{"formula": "rhombohedral InGa4P2Bi3", "sg": "R3m, #160", "xc": "HSE06", "volume [Å³/atom]": 28.2}